[DFT-r2SCAN] Sc2SbSe [Pnma], (100) surface, 13.5 Å thick: mean nearest-neighbor separation = 2.690 angstrom, extent of the slab's atomic coordinates along the surface normal = 12.67 angstrom, shortest interatomic distance d_min = 2.518 angstrom